Formula, Space group, System, Functional, Density of states within about 0.2 eV of the Fermi level [states/eV per atom]
NbTaAl, "Imma, No. 74", at the lattice parameters of NbWAl, GGA-PBEsol, 0.726